When NH3 adsorbed on Rh(211) precovered with 1.7 (Cp) per nm² (1.78 nm² cell) is calculated with RPBE//rev-vdW-DF2 (remark: the same calculation in rev-vdW-DF2 missed its lab check on clean surfaces; the search may have missed a lower arrangement of the layer; the clean surface's cell may differ in width), the weakening of adsorption relative to the clean surface (positive if weaker) is 0.22 eV.
We ran rev-vdW-DF2 on MoO2I2 adsorbed on the Mo(321) surface precovered with 5.4 × 10^14 Al atoms/cm² (slab cell with a surface area of 1.11 nm²) (remark: this method missed its lab check on clean surfaces; it may split as it lands; the clean surface was searched harder than the layer) and found that its weakening of adsorption relative to the clean surface (positive if weaker) is 1.21 eV.